According to r2SCAN+rVV10 shifted to the HSE06 gap, RbKGeI<sub>4</sub> [I4mm] has a calculated blueshift of the absorption onset from the bandgap of 0.00 eV, an E<sub>onset</sub> (direct absorption, α = 10/μm) of 1.66 eV, an α<sub>direct</sub> at λ = 589 nm of 16 per μm and a η<sub>max</sub> of an ideal 0.5 μm thick solar cell (direct transitions only) of 32.9 %.
According to r2SCAN+rVV10 shifted to the HSE06 gap, NaCeAgSe<sub>3</sub> [P2<sub>1</sub>/m] has a calculated blueshift of the absorption onset from the bandgap of 0.15 eV, an E<sub>onset</sub> (direct absorption, α = 10/μm) of 1.86 eV, an α<sub>direct</sub> at λ = 589 nm of 18 per μm and a η<sub>max</sub> of an ideal 0.5 μm thick solar cell (direct transitions only) of 25.7 %.
At the r2SCAN+rVV10 shifted to the HSE06 gap level, Ba2NCl [R-3m] shows a calculated blueshift of the absorption onset from the bandgap of 0.43 eV, an E<sub>onset</sub> (direct absorption, α = 10/μm) of 2.96 eV, an α<sub>direct</sub> at λ = 589 nm of 0.23 per μm and a η<sub>max</sub> of an ideal 0.5 μm thick solar cell (direct transitions only) of 14.1 %.
According to r2SCAN shifted to the HSE06 gap, CdZn4S5 [P3m1] has a calculated blueshift of the absorption onset from the bandgap of 0.27 eV, an E<sub>onset</sub> (direct absorption, α = 10/μm) of 4.33 eV, an α<sub>direct</sub> at λ = 589 nm of 0.00 per μm and a η<sub>max</sub> of an ideal 0.5 μm thick solar cell (direct transitions only) of 7.8 %.
According to r2SCAN+rVV10 shifted to the HSE06 gap, Na<sub>3</sub>Sc<sub>2</sub>TiTe<sub>6</sub> [C2/m] has a calculated blueshift of the absorption onset from the bandgap of 0.07 eV, an E<sub>onset</sub> (direct absorption, α = 10/μm) of 2.02 eV, an α<sub>direct</sub> at λ = 589 nm of 12 per μm and a η<sub>max</sub> of an ideal 0.5 μm thick solar cell (direct transitions only) of 29.6 %.
At the r2SCAN+U shifted to the HSE06 gap level, NiTe<sub>4</sub>O<sub>12</sub> [P1] shows a calculated blueshift of the absorption onset from the bandgap of 0.63 eV, an E<sub>onset</sub> (direct absorption, α = 10/μm) of 2.37 eV and a η<sub>max</sub> of an ideal 0.5 μm thick solar cell (direct transitions only) of 14.7 %.
At the r2SCAN+rVV10 shifted to the HSE06 gap level, Ba<sub>2</sub>GeBi<sub>2</sub> [P2<sub>1</sub>/c] shows a calculated blueshift of the absorption onset from the bandgap of 0.45 eV, an E<sub>onset</sub> (direct absorption, α = 10/μm) of 1.32 eV, an α<sub>direct</sub> at λ = 589 nm of 40 per μm and a η<sub>max</sub> of an ideal 0.5 μm thick solar cell (direct transitions only) of 8.7 %.
At the r2SCAN+rVV10 shifted to the HSE06 gap level, C20H14N2O2 [P21/c] shows a calculated blueshift of the absorption onset from the bandgap of 0.33 eV, an E<sub>onset</sub> (direct absorption, α = 10/μm) of 2.55 eV, an α<sub>direct</sub> at λ = 589 nm of 0.00 per μm and a η<sub>max</sub> of an ideal 0.5 μm thick solar cell (direct transitions only) of 9.1 %.
At the r2SCAN shifted to the HSE06 gap level, Na2AgPtO4 [P2/m] shows a calculated blueshift of the absorption onset from the bandgap of 0.17 eV, an E<sub>onset</sub> (direct absorption, α = 10/μm) of 1.97 eV and a η<sub>max</sub> of an ideal 0.5 μm thick solar cell (direct transitions only) of 22.9 %.
According to r2SCAN+rVV10 shifted to the HSE06 gap, USbS4 [P2/m] has a calculated blueshift of the absorption onset from the bandgap of 0.20 eV, an E<sub>onset</sub> (direct absorption, α = 10/μm) of 2.47 eV, an α<sub>direct</sub> at λ = 589 nm of 3.2 per μm and a η<sub>max</sub> of an ideal 0.5 μm thick solar cell (direct transitions only) of 23.7 %.
At the r2SCAN shifted to the HSE06 gap level, Ta<sub>4</sub>Co<sub>5</sub>As<sub>5</sub> [I-4] shows a calculated blueshift of the absorption onset from the bandgap of 0.17 eV, an E<sub>onset</sub> (direct absorption, α = 10/μm) of 2.32 eV, an α<sub>direct</sub> at λ = 589 nm of 3.4 per μm and a η<sub>max</sub> of an ideal 0.5 μm thick solar cell (direct transitions only) of 20.2 %.
At the r2SCAN+U shifted to the HSE06 gap level, Ba<sub>2</sub>FeO<sub>4</sub> [P2<sub>1</sub>/c] shows a calculated blueshift of the absorption onset from the bandgap of 0.00 eV, an E<sub>onset</sub> (direct absorption, α = 10/μm) of 2.53 eV, an α<sub>direct</sub> at λ = 589 nm of 0.00 per μm and a η<sub>max</sub> of an ideal 0.5 μm thick solar cell (direct transitions only) of 10.3 %.
According to r2SCAN+rVV10 shifted to the HSE06 gap, K4Ta2S11 [P-1] has a calculated blueshift of the absorption onset from the bandgap of 0.10 eV, an E<sub>onset</sub> (direct absorption, α = 10/μm) of 3.18 eV, an α<sub>direct</sub> at λ = 589 nm of 0.00 per μm and a η<sub>max</sub> of an ideal 0.5 μm thick solar cell (direct transitions only) of 8.4 %.
According to r2SCAN+rVV10 shifted to the HSE06 gap, CsHgGa<sub>2</sub>I<sub>8</sub> [P-3] has a calculated blueshift of the absorption onset from the bandgap of 0.19 eV, an E<sub>onset</sub> (direct absorption, α = 10/μm) of 0.73 eV and an α<sub>direct</sub> at λ = 589 nm of 2.6 per μm.
At the r2SCAN+rVV10 shifted to the HSE06 gap level, ordered WTe<sub>0.5</sub>Se<sub>1.5</sub> [P-6m2] shows a calculated blueshift of the absorption onset from the bandgap of 0.40 eV, an E<sub>onset</sub> (direct absorption, α = 10/μm) of 1.84 eV, an α<sub>direct</sub> at λ = 589 nm of 15 per μm and a η<sub>max</sub> of an ideal 0.5 μm thick solar cell (direct transitions only) of 22.3 %.
At the r2SCAN+rVV10 shifted to the HSE06 gap level, CsCuCl<sub>2</sub>F [Fmmm] shows a calculated blueshift of the absorption onset from the bandgap of 0.00 eV, an E<sub>onset</sub> (direct absorption, α = 10/μm) of 2.71 eV, an α<sub>direct</sub> at λ = 589 nm of 0.00 per μm and a η<sub>max</sub> of an ideal 0.5 μm thick solar cell (direct transitions only) of 10.0 %.